1. rutile manganese(II) fluoride in P42/mnm: r2SCAN+U electron density of states mass 0.53 m_e, effective density of conduction states at 300 K 9.6e+18 per cm³, distance to the next conduction band of its spin 1.59 eV, hole mass 4.2 m_e, hole density of states mass 15 m_e, effective density of valence states at 300 K 1.5e+21 per cm³
2. NH4Zn(HPO4)(H2PO4) in P21/c: r2SCAN+rVV10 electron density of states mass 0.54 m_e, effective density of conduction states at 300 K 9.8e+18 per cm³, distance to the next conduction band 0.64 eV, hole mass 27 m_e, hole density of states mass 18 m_e, effective density of valence states at 300 K 2e+21 per cm³
3. Ca3Al2N4 (calcium aluminum nitride) in Pnna: DFT-r2SCAN electron density of states mass 0.43 m_e, effective density of conduction states at 300 K 7.1e+18 per cm³, distance to the next conduction band 0.51 eV, hole mass 4.0 m_e, hole density of states mass 8.3 m_e, effective density of valence states at 300 K 6e+20 per cm³
4. Ba2AgInTe5 in Cmc21: r2SCAN+rVV10 electron density of states mass 1.3 m_e, effective density of conduction states at 300 K 3.9e+19 per cm³, distance to the next conduction band 0.23 eV, hole mass 0.89 m_e, hole density of states mass 1.7 m_e, effective density of valence states at 300 K 5.5e+19 per cm³
5. Cs3(AsF6)F in P4/mbm: DFT-r2SCAN electron density of states mass 13 m_e, effective density of conduction states at 300 K 1.1e+21 per cm³, distance to the next conduction band of its spin 4.03 eV, hole mass 34 m_e, hole density of states mass 18 m_e, effective density of valence states at 300 K 1.9e+21 per cm³
6. K3InPu2O9 in P-3m1: DFT-r2SCAN electron density of states mass 8.7 m_e, effective density of conduction states at 300 K 6.4e+20 per cm³, distance to the next conduction band of its spin 0.01 eV, distance to the conduction bottom of the other spin 0.08 eV, hole mass 12 m_e, hole density of states mass 9.6 m_e
7. yttrium fluoroselenide (YSeF) in P21/m: DFT-r2SCAN electron density of states mass 2.5 m_e, effective density of conduction states at 300 K 9.8e+19 per cm³, distance to the next conduction band 0.00 eV, hole mass 0.67 m_e, hole density of states mass 0.83 m_e, effective density of valence states at 300 K 1.9e+19 per cm³
8. CsTlB2Cl8 in R-3: r2SCAN+rVV10 electron density of states mass 1.1 m_e, effective density of conduction states at 300 K 2.8e+19 per cm³, distance to the next conduction band 0.27 eV, hole mass 4.9 m_e, hole density of states mass 10 m_e, effective density of valence states at 300 K 8.2e+20 per cm³
9. ordered Ba0.5Sr0.5SeO4 in R-3: DFT-r2SCAN electron density of states mass 0.55 m_e, effective density of conduction states at 300 K 1e+19 per cm³, distance to the next conduction band 1.29 eV, hole mass 5.1 m_e, hole density of states mass 7.5 m_e, effective density of valence states at 300 K 5.2e+20 per cm³
10. C8H10FeO4 in P-1: r2SCAN+rVV10 electron density of states mass 22 m_e, effective density of conduction states at 300 K 2.7e+21 per cm³, distance to the next conduction band of its spin 0.01 eV, hole mass 37 m_e, hole mass within layers 25 m_e, hole density of states mass 12 m_e
11. La4Ti3O12 (lanthanum titanium oxide) in P-1: DFT-r2SCAN electron density of states mass 7.7 m_e, effective density of conduction states at 300 K 5.4e+20 per cm³, distance to the next conduction band 0.03 eV, hole mass 8.0 m_e, hole density of states mass 8.6 m_e, effective density of valence states at 300 K 6.4e+20 per cm³
12. Na2InCrF8 (sodium indium chromium fluoride) in Cmmm: r2SCAN+U electron density of states mass 7.2 m_e, effective density of conduction states at 300 K 4.9e+20 per cm³, distance to the next conduction band of its spin 0.53 eV, distance to the conduction bottom of the other spin 0.18 eV, hole density of states mass 16 m_e, effective density of valence states at 300 K 1.7e+21 per cm³
13. SrHg2F8 (strontium mercury fluoride) in I422: DFT-r2SCAN electron density of states mass 37 m_e, effective density of conduction states at 300 K 5.7e+21 per cm³, distance to the next conduction band of its spin 0.00 eV, hole density of states mass 27 m_e, effective density of valence states at 300 K 3.6e+21 per cm³, distance to the next valence band of its spin 0.00 eV
14. Ba8Bi4O17 (barium bismuth oxide) in Cm: DFT-r2SCAN electron density of states mass 2.3 m_e, effective density of conduction states at 300 K 8.6e+19 per cm³, distance to the next conduction band 0.66 eV, hole mass 1.4 m_e, hole density of states mass 1.6 m_e, effective density of valence states at 300 K 5.1e+19 per cm³
15. TmCrO4 in I4122: r2SCAN+U electron density of states mass 6.0 m_e, effective density of conduction states at 300 K 3.7e+20 per cm³, distance to the next conduction band of its spin 0.27 eV, distance to the conduction bottom of the other spin 0.66 eV, hole mass 4.7 m_e, hole density of states mass 7.4 m_e
16. RbK2Zn2F7 (rubidium potassium zinc fluoride) in I4/mmm: DFT-r2SCAN electron density of states mass 0.51 m_e, effective density of conduction states at 300 K 9.2e+18 per cm³, distance to the next conduction band 1.50 eV, hole mass 1.6 m_e, hole density of states mass 4.3 m_e, effective density of valence states at 300 K 2.2e+20 per cm³
17. Ca3MnBr2Cl6 in C2/m: r2SCAN+U+rVV10 electron density of states mass 0.80 m_e, effective density of conduction states at 300 K 1.8e+19 per cm³, distance to the next conduction band of its spin 0.15 eV, distance to the conduction bottom of the other spin 0.01 eV, hole mass 16 m_e, hole density of states mass 9.1 m_e
18. BaPaTaO6 in P-31c: DFT-r2SCAN electron density of states mass 19 m_e, effective density of conduction states at 300 K 2e+21 per cm³, distance to the next conduction band 0.00 eV, hole mass 2.6 m_e, hole density of states mass 4.9 m_e, effective density of valence states at 300 K 2.7e+20 per cm³
19. Rb3HfF7 in Cm: DFT-r2SCAN electron density of states mass 0.61 m_e, effective density of conduction states at 300 K 1.2e+19 per cm³, distance to the next conduction band 1.20 eV, hole mass 33 m_e, hole density of states mass 27 m_e, effective density of valence states at 300 K 3.5e+21 per cm³
20. KAg2NbBr8 (potassium silver niobium bromide) in P-1: r2SCAN+rVV10 electron density of states mass 0.80 m_e, effective density of conduction states at 300 K 1.8e+19 per cm³, distance to the next conduction band 0.23 eV, hole mass 2.5 m_e, hole density of states mass 2.8 m_e, effective density of valence states at 300 K 1.2e+20 per cm³
21. intermetallic RaTlBi in P3m1: r2SCAN+rVV10 electron density of states mass 1.5 m_e, effective density of conduction states at 300 K 4.8e+19 per cm³, distance to the next conduction band 0.72 eV, hole mass 0.42 m_e, hole density of states mass 2.3 m_e, effective density of valence states at 300 K 9e+19 per cm³
22. C5H2AgN5 in Pna21: r2SCAN+rVV10 electron density of states mass 10 m_e, effective density of conduction states at 300 K 8.3e+20 per cm³, distance to the next conduction band 0.00 eV, hole mass 6.1 m_e, hole density of states mass 8.0 m_e, effective density of valence states at 300 K 5.6e+20 per cm³
23. SrLa5F17 (strontium lanthanum fluoride) in P1: DFT-r2SCAN electron density of states mass 36 m_e, effective density of conduction states at 300 K 5.4e+21 per cm³, distance to the next conduction band 0.02 eV, hole mass 4.5 m_e, hole density of states mass 5.8 m_e, effective density of valence states at 300 K 3.5e+20 per cm³
24. ordered Cs0.25Na0.75SrCl3 in Im-3: r2SCAN+rVV10 electron density of states mass 0.43 m_e, effective density of conduction states at 300 K 7.1e+18 per cm³, distance to the next conduction band 1.13 eV, hole mass 8.0 m_e, hole density of states mass 12 m_e, effective density of valence states at 300 K 1.1e+21 per cm³